Computed values

According to r²SCAN, Cs2AuSb (Cmcm, #63) has an atomic volume of 42.9 Å³/atom.